Crystal & Symmetry & Case & Method & Result & lab value \\
\hline
CuSSeZn & P3m1 & - & DFT (PBE) & E$_{form}$ -0.44 eV/atom & - \\
CdI2-type Se$_2$Sn & - & 2D sheet, 3L & DFT-LDA & calculated minimum direct band gap 0.937 eV & bulk Se2Sn (CdI2 type (C6), P-3m1): smallest direct gap 1.62 eV (direct transition, optical absorption) \\
MgZnTe2 & P-4m2 & Sb substituting for Te, 12.5% Sb & DFT (PBEsol) & unit-cell parameter a 4.367 Å; cell parameter along the c axis 6.413 Å; average of the 4 shortest interatomic distances from the doping site 2.689 Å; relative change in mean atomic volume -0.122 % & - \\
ordered CdS$_{0.8}$Se$_{0.2}$ & R3m & - & Stillinger-Weber (force field) & mean atomic volume 25.4 Å3/atom & - \\